DFT results

With r2SCAN, we obtain for Fe$_{5}$CoGa$_{2}$ (P4/mmm, #123) a max. atomic moment of 2.70 μ_B, a μ$_{0M}$ of 1.72 T, an absolute DOS spin polarization at E$_{F}$ of 6 % and a lowest energy among non-FM spin configurations, referenced to FM of 84 meV per magnetic atom.

With r2SCAN, we obtain for NiTiN$_{2}$ (I-42d, #122) a max. atomic moment of 1.42 μ_B, a μ$_{0M}$ of 0.52 T, an absolute DOS spin polarization at E$_{F}$ of 100 % and a lowest energy among non-FM spin configurations, referenced to FM of 29 meV per magnetic atom.

Calculations on Fe3Si (Fm-3m) with r2SCAN yield a max. atomic moment of 2.65 μ_B, a μ$_{0M}$ of 1.72 T, an absolute DOS spin polarization at E$_{F}$ of 39 % and a lowest energy among non-FM spin configurations, referenced to FM of 78 meV per magnetic atom. Experiment gives it an ordered moment of 2.3 μB (D03, for Fe, B site, approximate, neutron diffraction) and a saturation magnetisation of 1.24 T.

Calculations on Ni13Pd2Al4Si (P4/m) with r2SCAN yield a max. atomic moment of 0.38 μ_B, a μ$_{0M}$ of 0.20 T, an absolute DOS spin polarization at E$_{F}$ of 65 % and a lowest energy among non-FM spin configurations, referenced to FM of 22 meV per magnetic atom.